Ge(111) with a monolayer of H (one on each outermost Ge atom), etch step (*Ge)GeF3 + HF(g) + HF(g) → *GeH + GeF4(g) + HF(g) (HF breaking the last Ge-Ge back bond, with a second HF as the proton's relay; once the site has reacted with 2 HF), 1.25 nm² cell | r²SCAN+rVV10 (remark: not checked against measurements; a better way to the gas may need less; may include the relief of strain in an etched pit; other bonds change too; the product probably lies well above its usual form) | energy to remove the two co-adsorbed product molecules to the gas phase: 0.56 eV
α-cristobalite SiO2(101) with 4.9 single silanols per nm², etch step (*O)SiF3 + HCl(g) + NH3(g) → *OH + NH3(g) + SiClF3(g) (HCl breaking the last Si-O back bond, with NH3 as the proton's relay; once the site has reacted with 2 HF), 1.63 nm² cell | RPBE//r²SCAN+rVV10 (remark: not checked against measurements; a better way to the gas may need less) | energy to remove the two co-adsorbed product molecules to the gas phase: 0.15 eV
hydroxylated bixbyite In2O3(111), with 3.4 bridging OH per nm², etch step *In + *OH + HF(g) + NH3(g) → *In-F + H2O(g) + NH3(g) (HF turning OH into H2O, with NH3 as the proton's relay), 1.78 nm² cell | RPBE//r²SCAN+rVV10 (remark: not checked against measurements; a better way to the gas may need less; includes a rearrangement after desorption) | energy to remove the two co-adsorbed product molecules to the gas phase: 0.97 eV